InScTe2 (R-3m, rhombohedral) was studied in r2SCAN, where its bulk elastic modulus equals 34 GPa.
Within MACE-MPA-0+D3(BJ) (machine-learned potential), cubic SnSrO3 (Pm-3m, cubic) is found to have a bulk elastic modulus of 148 GPa.
Within PET-OMAD-S (machine-learned potential), VW5Mo6 (Immm) is found to have a bulk elastic modulus of 269 GPa.
Within SevenNet-0 (machine-learned potential), RuCo5Al6 (Cmmm) is found to have a bulk elastic modulus of 195 GPa.
AgRb2Br3Cl (Amm2, orthorhombic) was studied in PET-OMat-S (machine-learned potential), where its bulk elastic modulus equals 9 GPa.
Within PBEsol, PdIr2Si2 (P4/mbm, tetragonal) is found to have a bulk elastic modulus of 260 GPa.
Within PBEsol, Zn2AgMg4Sr (R-3m, rhombohedral) is found to have a bulk elastic modulus of 37 GPa.
Within MACE-MPA-0 (machine-learned potential), KNaRu2O6 (C2/c) (remark: not the ground state; doubtful: it relaxed to a cell whose proportions differ from the given one's by over 8%) is found to have a bulk elastic modulus of 32 GPa.
Within PBEsol, Rh4CrTi5 (P4/mmm, tetragonal) is found to have a bulk elastic modulus of 202 GPa.
InIrO4 (P2/c, monoclinic) was studied in SevenNet-l3i5 (machine-learned potential), where its bulk elastic modulus equals 157 GPa.
Zr10MoW (P-1) was studied in PBEsol, where its bulk elastic modulus equals 104 GPa.
Cu2YAs2 (P-3m1, trigonal) was studied in PET-OMat-S (machine-learned potential), where its bulk elastic modulus equals 89 GPa.
Within MACE-MPA-0 (machine-learned potential), Ni5Rh2Ir (I4/mmm, tetragonal) is found to have a bulk elastic modulus of 235 GPa.
Within HISS, K3H2Cl (P-3m1) is found to have a bulk elastic modulus of 15 GPa.
PtZrSSe3 (Pm, monoclinic) was studied in rVV10, where its bulk elastic modulus equals 41 GPa.
CuCsS (Cmcm, orthorhombic) was studied in PBEsol, where its bulk elastic modulus equals 18 GPa.
Within EAM (force field), ZrTi2Fe3 (P4/mmm) is found to have a bulk elastic modulus of 140 GPa.
Within PET-OMat-S (machine-learned potential), Ni4YSb2 (P42/mnm, tetragonal) is found to have a bulk elastic modulus of 122 GPa.
CuAuPd4 (P4/mmm, tetragonal) was studied in PBEsol, where its bulk elastic modulus equals 194 GPa.
GaIn2PSb2 (P3m1, trigonal) was studied in PBEsol, where its bulk elastic modulus equals 51 GPa.
BiLiSrTe3 (P21/m, monoclinic) was studied in MACE-MPA-0 (machine-learned potential), where its bulk elastic modulus equals 29 GPa.
NaKTeBr6 (P312, trigonal) was studied in PET-OMat-S (machine-learned potential), where its bulk elastic modulus equals 9 GPa.
Ra3BaTe4 (Pm-3m, cubic) was studied in r2SCAN, where its bulk elastic modulus equals 29 GPa.
Within MACE-MPA-0+D3(BJ) (machine-learned potential), ZnSrO2 (P3121, trigonal) is found to have a bulk elastic modulus of 94 GPa.